Computed values

According to harmonic transition-state theory on RPBE//rev-vdW-DF2, the splitting of surface-bound C₆H₆ into surface-bound cyclo[CCHCHCHCHCH] and one H adatom on the (0001) face of ruthenium has a log10 of the forward rate constant in s⁻¹ at 200 °C of 4.7, a log10 of the forward rate constant in s⁻¹ at 300 °C of 6.1, a log10 of the forward rate constant in s⁻¹ at 400 °C of 7.2, a log₁₀(k_−1/s⁻¹), reverse step, per site with θ = 1 for each reacting adsorbate, T = 300 °C of 8.4 and a log10 of the reactive sticking coefficient at 300 °C of -4.6. At the harmonic transition-state theory on optB88-vdW//rev-vdW-DF2 level, the reaction Si2Cl6* → SiCl2SiCl3* + Cl* on Si-terminated CoSi2(111) precovered with 2.7 Co per nm² (1.12 nm² cell) (remark: the same calculation in rev-vdW-DF2 missed its lab check on clean surfaces' barriers; DFT didn't follow the whole path; the saddle is mainly another motion than the bond's breaking) shows a log10 of the forward rate constant in s⁻¹ at 200 °C of 11.6, a log10 of the forward rate constant in s⁻¹ at 300 °C of 11.7, a log10 of the forward rate constant in s⁻¹ at 400 °C of 11.8 and a log10 of the reactive sticking coefficient at 300 °C of 0.0. According to harmonic transition-state theory on rev-vdW-DF2, PFO* dissociation to PF* + O* at the (211) surface of rhodium (remark: this method missed its lab check on barriers; the barrier may be too low, as DFT didn't follow the whole path) has a log10 of the forward rate constant in s⁻¹ at 200 °C of 4.4, a log10 of the forward rate constant in s⁻¹ at 300 °C of 5.8, a log10 of the forward rate constant in s⁻¹ at 400 °C of 6.8 and a log₁₀(k_−1/s⁻¹), reverse step, per site with θ = 1 for each reacting adsorbate, T = 300 °C of 1.8. According to harmonic transition-state theory on rev-vdW-DF2, *HCHO → *CH₂ + *O on TaSi₂(101̄2) (Si-terminated) (remark: this method missed its lab check on barriers; the surface itself rearranges) has a log10 of the forward rate constant in s⁻¹ at 200 °C of 5.4, a log10 of the forward rate constant in s⁻¹ at 300 °C of 6.8, a log10 of the forward rate constant in s⁻¹ at 400 °C of 7.8, a log₁₀(k_−1/s⁻¹), reverse step, per site with θ = 1 for each reacting adsorbate, T = 300 °C of -5.7 and a log10 of the reactive sticking coefficient at 300 °C of 0.0. According to harmonic transition-state theory on r2SCAN+rVV10//rev-vdW-DF2, *Al(CH₃)₂ClF → *Al(CH₃)₂Cl + *F on Al₃Ti(110) (Al-terminated) (remark: the same calculation in rev-vdW-DF2 missed its lab check on barriers) has a log10 of the forward rate constant in s⁻¹ at 200 °C of 0.7, a log10 of the forward rate constant in s⁻¹ at 300 °C of 2.9 and a log10 of the forward rate constant in s⁻¹ at 400 °C of 4.5. According to harmonic transition-state theory on RPBE//rev-vdW-DF2, the reaction cyclo[C(CH2CH3)(O)CHCHCHCHCH]* → PhEt* + O* on Mo(321) (PhEt: ethylbenzene) has a log10 of the forward rate constant in s⁻¹ at 200 °C of 7.2, a log10 of the forward rate constant in s⁻¹ at 300 °C of 8.2, a log10 of the forward rate constant in s⁻¹ at 400 °C of 8.9 and a log₁₀(k_−1/s⁻¹), reverse step, per site with θ = 1 for each reacting adsorbate, T = 300 °C of -5.6. According to harmonic transition-state theory on optB88-vdW//rev-vdW-DF2, the elementary step CHC* + * → CH* + C* on Ir(111) (remark: the same calculation in rev-vdW-DF2 missed its lab check on barriers) has a log10 of the forward rate constant in s⁻¹ at 200 °C of 5.0, a log10 of the forward rate constant in s⁻¹ at 300 °C of 6.3, a log10 of the forward rate constant in s⁻¹ at 400 °C of 7.2 and a log₁₀(k_−1/s⁻¹), reverse step, per site with θ = 1 for each reacting adsorbate, T = 300 °C of 0.6. At the harmonic transition-state theory on rev-vdW-DF2 level, IrH(PF₃)₃* → Ir(PF₃)₃* + H* on Al/Ir-terminated IrAl(110) (remark: this method missed its lab check on barriers) shows a log10 of the forward rate constant in s⁻¹ at 200 °C of 12.8, a log10 of the forward rate constant in s⁻¹ at 300 °C of 12.9, a log10 of the forward rate constant in s⁻¹ at 400 °C of 12.9 and a log₁₀(k_−1/s⁻¹), reverse step, per site with θ = 1 for each reacting adsorbate, T = 300 °C of 10.9. At the harmonic transition-state theory on r2SCAN+rVV10//rev-vdW-DF2 level, the reaction (CH3)3CN* → CH3C(CH2)(CH3)N* + H* on W(110) (remark: the same calculation in rev-vdW-DF2 missed its lab check on barriers) shows a log10 of the forward rate constant in s⁻¹ at 200 °C of 5.0, a log10 of the forward rate constant in s⁻¹ at 300 °C of 6.4, a log10 of the forward rate constant in s⁻¹ at 400 °C of 7.3 and a log₁₀(k_−1/s⁻¹), reverse step, per site with θ = 1 for each reacting adsorbate, T = 300 °C of 1.7. According to harmonic transition-state theory on r2SCAN+rVV10//rev-vdW-DF2, C₂H₄* → 2 CH₂* on Si-terminated Mo₃Si(110) (remark: the same calculation in rev-vdW-DF2 missed its lab check on barriers) has a log10 of the forward rate constant in s⁻¹ at 200 °C of 3.2, a log10 of the forward rate constant in s⁻¹ at 300 °C of 4.9, a log10 of the forward rate constant in s⁻¹ at 400 °C of 6.1, a log₁₀(k_−1/s⁻¹), reverse step, per site with θ = 1 for each reacting adsorbate, T = 300 °C of 6.3 and a log10 of the reactive sticking coefficient at 300 °C of -4.5. According to harmonic transition-state theory on r2SCAN+rVV10//rev-vdW-DF2, the reaction AlCl* → Al* + Cl* on Al-terminated θ-CuAl2(001) (remark: the same calculation in rev-vdW-DF2 missed its lab check on barriers) has a log10 of the forward rate constant in s⁻¹ at 200 °C of 10.0, a log10 of the forward rate constant in s⁻¹ at 300 °C of 10.4, a log10 of the forward rate constant in s⁻¹ at 400 °C of 10.7, a log₁₀(k_−1/s⁻¹), reverse step, per site with θ = 1 for each reacting adsorbate, T = 300 °C of 8.0 and a log10 of the reactive sticking coefficient at 300 °C of 0.0. At the harmonic transition-state theory on r2SCAN+rVV10//rev-vdW-DF2 level, C₂H₂* → CHC* + H* on Si-precovered Ni/Si-terminated NiSi(111) (13.0 Si/nm²) (surface cell area 1.16 nm²) (remark: the same calculation in rev-vdW-DF2 missed its lab check on clean surfaces' barriers) shows a log10 of the forward rate constant in s⁻¹ at 200 °C of -4.6, a log10 of the forward rate constant in s⁻¹ at 300 °C of -1.4, a log10 of the forward rate constant in s⁻¹ at 400 °C of 0.8, a log₁₀(k_−1/s⁻¹), reverse step, per site with θ = 1 for each reacting adsorbate, T = 300 °C of 2.6 and a log10 of the reactive sticking coefficient at 300 °C of 0.0. According to harmonic transition-state theory on r2SCAN+rVV10//rev-vdW-DF2, the reaction Ti(CH3NCH2)(N(CH3)2)Cl2* → Ti(N(CH3)2)Cl2* + CH3NCH2* on Si/Ti-terminated C54-TiSi2(131) (axes a < b < c) (remark: the same calculation in rev-vdW-DF2 missed its lab check on barriers) has a log10 of the forward rate constant in s⁻¹ at 200 °C of 9.8, a log10 of the forward rate constant in s⁻¹ at 300 °C of 10.3, a log10 of the forward rate constant in s⁻¹ at 400 °C of 10.7 and a log₁₀(k_−1/s⁻¹), reverse step, per site with θ = 1 for each reacting adsorbate, T = 300 °C of 2.4. According to harmonic transition-state theory on RPBE//rev-vdW-DF2, the surface reaction SiH(ads) → H(ads) + Si(ads) on Si-terminated t-MoSi₂(112), t = tetragonal (remark: the surface itself rearranges; the saddle is mainly another motion than the bond's breaking) has a log10 of the forward rate constant in s⁻¹ at 200 °C of 8.8, a log10 of the forward rate constant in s⁻¹ at 300 °C of 9.6 and a log10 of the forward rate constant in s⁻¹ at 400 °C of 10.1. According to harmonic transition-state theory on optB88-vdW//rev-vdW-DF2, the reaction CHC* → CH* + C* on Mo/N-terminated β-Mo2N(001) (remark: the same calculation in rev-vdW-DF2 missed its lab check on barriers; the saddle has no imaginary mode on a rigid slab; a much lower path may exist) has a log10 of the forward rate constant in s⁻¹ at 200 °C of -5.3, a log10 of the forward rate constant in s⁻¹ at 300 °C of -2.2, a log10 of the forward rate constant in s⁻¹ at 400 °C of 0.0 and a log₁₀(k_−1/s⁻¹), reverse step, per site with θ = 1 for each reacting adsorbate, T = 300 °C of -12.0. At the harmonic transition-state theory on optB88-vdW//rev-vdW-DF2 level, the reaction CHCC* → CH* + C2* on Co/Si-terminated CoSi(100) (remark: the same calculation in rev-vdW-DF2 missed its lab check on barriers) shows a log10 of the forward rate constant in s⁻¹ at 200 °C of -3.8, a log10 of the forward rate constant in s⁻¹ at 300 °C of -0.8, a log10 of the forward rate constant in s⁻¹ at 400 °C of 1.3 and a log₁₀(k_−1/s⁻¹), reverse step, per site with θ = 1 for each reacting adsorbate, T = 300 °C of 3.4. At the harmonic transition-state theory on r2SCAN+rVV10//rev-vdW-DF2 level, the reaction AlCpI2* → AlI2* + (Cp)* on Al/Co-terminated CoAl(110) (remark: the same calculation in rev-vdW-DF2 missed its lab check on barriers; a bond is so stretched that an adsorbate may be little more than its pieces; close to its periodic image, so may depend on the cell's size; the energy of spin polarization is rev-vdW-DF2's; the barrier may be far too high, as the path may not begin at the reactant's lowest pose; only an estimate, as no saddle converged; the slab's lower magnetic state isn't used) shows a log10 of the forward rate constant in s⁻¹ at 200 °C of 3.8, a log10 of the forward rate constant in s⁻¹ at 300 °C of 5.5 and a log10 of the forward rate constant in s⁻¹ at 400 °C of 6.7. According to harmonic transition-state theory on optB88-vdW//rev-vdW-DF2, CH₃O* dissociation to CH₃* + O* on Si-terminated PtSi(011) (cell axes ordered b < a < c) (remark: the same calculation in rev-vdW-DF2 missed its lab check on barriers) has a log10 of the forward rate constant in s⁻¹ at 200 °C of -9.7, a log10 of the forward rate constant in s⁻¹ at 300 °C of -5.9 and a log10 of the forward rate constant in s⁻¹ at 400 °C of -3.1. According to harmonic transition-state theory on optB88-vdW//rev-vdW-DF2, the reaction Al(acac)Cl* → Al(acac)* + Cl* on Al/Rh-terminated RhAl(110) (acac: acetylacetonate) (remark: the same calculation in rev-vdW-DF2 missed its lab check on barriers) has a log10 of the forward rate constant in s⁻¹ at 200 °C of 9.7, a log10 of the forward rate constant in s⁻¹ at 300 °C of 10.7, a log10 of the forward rate constant in s⁻¹ at 400 °C of 11.4 and a log₁₀(k_−1/s⁻¹), reverse step, per site with θ = 1 for each reacting adsorbate, T = 300 °C of 10.6.